## CuPtAsS₂ [Cmc2₁], r2SCAN cell and atomic positions, with b > c > a
PBEsol + Boltzmann transport with a constant mean free path results
remark: not checked against measurements; its Fermi surface is small, so slight doping could change this greatly; it has a gap, or nearly one, in some functional, so may be no metal
transverse ordinary magnetoresistance Δρ/ρ0 (three-axis mean, B × mean free path = 100 T·nm): 1.8 %
transverse ordinary magnetoresistance Δρ/ρ0 (three-axis mean, B × mean free path = 1000 T·nm): 140 %
orbital Δρ∥/ρ0 averaged over three axes at Bℓ = 100 T·nm: 0.061 %
orbital Δρ∥/ρ0 averaged over three axes at Bℓ = 1000 T·nm: 1.1 %

## Mo(NtBu)2(NMe2)2 adsorbed on Si(100)-(2×1), with one H on each dimer atom, coverage 0.42 per nm², intact
RPBE-D3//r2SCAN+rVV10 results
remark: not checked against measurements
energy of adsorption, negative when adsorption is favorable: -0.63 eV

## gas-phase reaction NbCl4Br → NbCl4 + Br
r2SCAN-D4//PBE0-D3(BJ) results
remark: not checked against measurements
bond dissociation enthalpy at 298 K: 239.2 kJ mol⁻¹

## clean ruthenium (0001) surface, reaction Ru(EtCp)(NC4H4) → C11H12NRu* + H* (by C-H scission; Ru(EtCp)(NC4H4) = (ethylcyclopentadienyl)(pyrrolyl)ruthenium), supercell area of 1.01 nm²
optB88-vdW//r2SCAN+rVV10 results
remark: not checked against measurements
ΔEr for forming the adsorbed products from the non-interacting reactants: -3.49 eV

## gas-phase dissociative ionization e⁻ + Hf(NMe2)3(OMe) → Hf(NMe2)3 + OCH3⁺ (rearranged) + 2 e⁻
r2SCAN-D4//ωB97X-D3(BJ) results
remark: not checked against measurements
minimum energy thermochemically required for the reaction at 0 K: 12.48 eV

## amorphous multicomponent oxide with In, Ga and Zn cations in a mole ratio of 1:2:1, Ga atom (with a share of the trapped electrons; neighbours O at 1.86, 1.90 and 1.91 Å; nearest metal In at 2.60 Å; 3.02 Å from the defect) at an O vacancy holding one H (charge -1; as H on metal; the missing O was bonded to 1 In, 1 Ga and 1 Zn; nearest metals Ga at 1.7 Å, In at 2.1 Å, Zn at 2.5 Å, Ga at 2.9 Å and Ga at 3.1 Å)
HSE06 on r2SCAN geometries results
remark: such values missed their lab check; a learned potential made the glass; it may ionize in a larger cell; metals trap two of the electrons, and in HSE06 such forms are almost never as stable as charge +1; the sign means little, as η is near 1
C_Q(⁷¹Ga): -15.6 MHz
EFG tensor asymmetry: 0.95

## a-Si₃N₄ surface bearing 4.3 NH₂ groups and 4.3 NH groups per nm², reaction [C5H7O2]* + Mo(PhEt)2 → [C5H7O2]Mo(PhEt)* + PhEt (Mo(PhEt)2 = bis(ethylbenzene)molybdenum) at a full inhibitor layer of acetylacetone (enol) (bound by Hacac + NH2* → C5H7O2* + NH3; 3.4 per nm²), 1.16 nm² surface unit cell, gas-phase pressure of 10 Pa
transition-state theory on optB88-vdW//r2SCAN+rVV10 results
remark: not checked against measurements; from a constrained structure, not a true saddle; its edge-sharing tetrahedra may be unusually reactive; one patch of a glass that a learned potential made; the products lie above the transition state; the slab has a lower form; with estimated vibrations
kB T² d ln k/dT for the reaction from the adsorbed state at 250 °C: 1.81 eV
log10(k/s⁻¹) from the adsorbed state at 250 °C: -5.8
log10 of the reaction probability at 250 °C: -14.7

## the reaction SiF3N(CH3)2* → N(CH3)2* + SiF3* on Si-terminated MnP-type RhSi(011) (axes b < a < c)
RPBE//rev-vdW-DF2 results
remark: the reactant is unbound in this method, so this means little
Ea from the adsorbed reactant: 0.41 eV

## gaseous Mo(C4H6), name: (butadiene)molybdenum
B2GP-PLYP-D3(BJ)//ωB97X-D3(BJ) results
remark: the singlet is spin-contaminated, so the true gap is probably about twice this; a ground state's spin is unsure
ΔE_elec(singlet − triplet): 0.30 eV

## amorphous multicomponent oxide with In, Ga and Zn cations in a mole ratio of 5:1:6, 12 O atoms (those within 4 Å of the defect) at an O vacancy (charge 0; the missing O was bonded to 1 In and 3 Zn; nearest metals In at 1.5 Å, Zn at 1.5 Å, Zn at 2.4 Å, Zn at 2.9 Å and In at 3.5 Å)
DFT (r2SCAN) results
remark: not checked against measurements; a learned potential made the glass; it may ionize in a larger cell
mean initial-state ΔEB(O 1s) relative to the same atoms with no defect: 0.09 eV

## gas-phase reaction Ti(NMe2)4(SMe2) → Ti(NMe2)4 + Me2S
ωB97M-V//PBE0-D3(BJ) results
remark: not checked against measurements; a ligand is only loosely held
bond dissociation enthalpy at 298 K: 18.2 kJ mol⁻¹
ΔrG (298 K, 1 bar): -27 kJ mol⁻¹
ΔrG (500 K, 1 bar): -61 kJ mol⁻¹
ΔrG (700 K, 1 bar): -95 kJ mol⁻¹

## the aqueous cleavage of the Si-N bond of Si(NH2)3-NHSiH3 (a cluster model of silicon nitride) by HO2⁻ (keeping its O-O bond), 3 further explicit waters, etchant at 1 mol/L, associative path
LC-ωPBE-D3(BJ)/SMD//B3LYP-D4 results
remark: this method missed its lab check
G(reactant complex) − G(separated reactants) at 25 °C: 10.7 kJ mol⁻¹
Gibbs free energy of the first transition state (Si-O bond formation) relative to the separated reactants at 25 °C: 43.6 kJ mol⁻¹
Gibbs energy change from the separated reactants to the first intermediate (adduct) at 25 °C: 28.7 kJ mol⁻¹
Gibbs free energy change from the isolated reactants to the second transition state (hydrogen transfer) at 25 °C: 60.4 kJ mol⁻¹
ΔG of the second intermediate vs. separated reactants (adduct, 25 °C): 60.6 kJ mol⁻¹
ΔGPC relative to isolated reactants (T = 25 °C): 0.4 kJ mol⁻¹